When CuGa2AsS2 [I-4m2] is calculated with LDA (remark: without LO-TO splitting), the highest Γ-point phonon frequency is 361 cm^-1.
We ran PBEsol on orthorhombic Ag1 Cd2 In1 S2 Se2 [Fmm2, orthorhombic] (remark: without LO-TO splitting) and found that its highest Γ-point phonon frequency is 294 cm^-1.
We ran MACE-MPA-0 (machine-learned potential) on monoclinic Hg1 I2 O2 Sn1 Sr1 [Cm, monoclinic] (remark: without LO-TO splitting) and found that its highest Γ-point phonon frequency is 445 cm^-1.
We ran PBE0 on Na2AgCl3 [Immm] (-1% biaxial strain in the (001) plane) (remark: without LO-TO splitting) and found that its highest Γ-point phonon frequency is 193 cm^-1.
When orthorhombic Cd1 Pb2 S3 [Immm, orthorhombic] (+4.5% biaxial strain in the (001) plane, other dimensions held) is calculated with PBEsol (remark: without LO-TO splitting), the highest Γ-point phonon frequency is 212 cm^-1.
We ran r2SCAN on orthorhombic Au2 Hg1 S2 Se2 Si1 [Fmm2, orthorhombic] (remark: without LO-TO splitting) and found that its highest Γ-point phonon frequency is 467 cm^-1.
When trigonal Ge2 La1 Ni2 Zr1 [P-3m1, trigonal] is calculated with MACE-MPA-0 (machine-learned potential) (remark: without LO-TO splitting), the highest Γ-point phonon frequency is 217 cm^-1.
When orthorhombic Bi1 Cu1 S3 Sr1 [Cmcm, orthorhombic] is calculated with PBEsol (remark: without LO-TO splitting), the highest Γ-point phonon frequency is 272 cm^-1.
We ran PET-OMat-S (machine-learned potential) on hexagonal Ni2 Si3 [P63/mmc, hexagonal] (on the lattice of Pt2Si3) (remark: without LO-TO splitting) and found that its highest Γ-point phonon frequency is 256 cm^-1.
When trigonal Pt1 Se3 Te1 Zr1 [P3m1, trigonal] is calculated with r2SCAN+rVV10 (remark: without LO-TO splitting), the highest Γ-point phonon frequency is 254 cm^-1.
When trigonal As2 Sr3 [P-3m1, trigonal] is calculated with PBEsol (remark: without LO-TO splitting), the highest Γ-point phonon frequency is 159 cm^-1.
We ran r2SCAN on trigonal La1 Rb2 S4 Sc1 [P-3m1, trigonal] (on the lattice of Rb2YScS4) (remark: without LO-TO splitting) and found that its highest Γ-point phonon frequency is 341 cm^-1.
We ran HSE12s on Sr2SnPbSi [Pm] (remark: without LO-TO splitting) and found that its highest Γ-point phonon frequency is 290 cm^-1.
When orthorhombic As1 B3 P1 Sb1 [Imm2, orthorhombic] is calculated with PBEsol (remark: without LO-TO splitting), the highest Γ-point phonon frequency is 722 cm^-1.
We ran PBEsol on Cd3ZnTe4 [P-4m2] (remark: without LO-TO splitting) and found that its highest Γ-point phonon frequency is 178 cm^-1.
We ran PET-OMat-S (machine-learned potential) on ZnO2 [Pa-3] (remark: without LO-TO splitting) and found that its highest Γ-point phonon frequency is 846 cm^-1.
We ran PET-OMat-S (machine-learned potential) on tetragonal Cu1 Ge1 P2 [I-42d, tetragonal] (+1% biaxial strain in the (001) plane) (remark: without LO-TO splitting) and found that its highest Γ-point phonon frequency is 342 cm^-1.
When RbAgGaF6 [C2] is calculated with PET-MAD-S 1.6 (machine-learned potential) (remark: without LO-TO splitting), the highest Γ-point phonon frequency is 547 cm^-1.
When tetragonal Mn1 Pt2 Sc1 [I4/mmm, tetragonal] (on the lattice of TiMnPt2) is calculated with SevenNet-l3i5 (machine-learned potential) (remark: without LO-TO splitting), the highest Γ-point phonon frequency is 243 cm^-1.
We ran HSE06 on cubic Cd1 H6 Ir1 K1 [F-43m, cubic] (remark: without LO-TO splitting) and found that its highest Γ-point phonon frequency is 2089 cm^-1.
We ran MACE-MPA-0 (machine-learned potential) on orthorhombic Co1 Cu1 Ti1 W1 [Pmmm, orthorhombic] (remark: without LO-TO splitting) and found that its highest Γ-point phonon frequency is 262 cm^-1.
When rhombohedral Al3 Hf2 W1 [R-3m, rhombohedral] (+3% uniaxial strain along [0001], other dimensions held) is calculated with r2SCAN (remark: without LO-TO splitting), the highest Γ-point phonon frequency is 487 cm^-1.
We ran PET-MAD-S 1.6 (machine-learned potential) on tetragonal Ag1 La1 Y1 Zn1 [P4mm, tetragonal] (remark: without LO-TO splitting) and found that its highest Γ-point phonon frequency is 137 cm^-1.
When orthorhombic ordered K0.5Rb0.5O [Imm2, orthorhombic] is calculated with r2SCAN (remark: without LO-TO splitting), the highest Γ-point phonon frequency is 837 cm^-1.
We ran r2SCAN on monoclinic Ga1 La1 Se2 [P21/m, monoclinic] (remark: without LO-TO splitting) and found that its highest Γ-point phonon frequency is 227 cm^-1.
When Pd3RuSi8 [Pm-3m] is calculated with HSE06 (remark: without LO-TO splitting), the highest Γ-point phonon frequency is 389 cm^-1.
When cubic Cu3 P1 S4 [P-43m, cubic] is calculated with PET-MAD-S 1.6 (machine-learned potential) (remark: without LO-TO splitting), the highest Γ-point phonon frequency is 439 cm^-1. When Cu3 P1 S4 (Pmn21) is measured, the highest zone-centre phonon is 539 cm⁻¹ (298 K, A' mode, IR and Raman).
When trigonal Cs1 Sb1 Sn1 [P3m1, trigonal] is calculated with PBEsol (remark: without LO-TO splitting), the highest Γ-point phonon frequency is 163 cm^-1.
When CrB-type VB [Cmcm] (-0.8% uniaxial strain along [010]) is calculated with PET-OMAD-S (machine-learned potential) (remark: without LO-TO splitting), the highest Γ-point phonon frequency is 780 cm^-1.
We ran PBEsol on FeB2 [Pmmn] (remark: without LO-TO splitting) and found that its highest Γ-point phonon frequency is 856 cm^-1.
When PdB [I4/mmm] is calculated with HSE06 (remark: without LO-TO splitting), the highest Γ-point phonon frequency is 967 cm^-1.
When orthorhombic K1 Na2 P1 [Pmmn, orthorhombic] (+1.5% biaxial strain in the (001) plane, other dimensions held) is calculated with PBEsol (remark: without LO-TO splitting), the highest Γ-point phonon frequency is 224 cm^-1.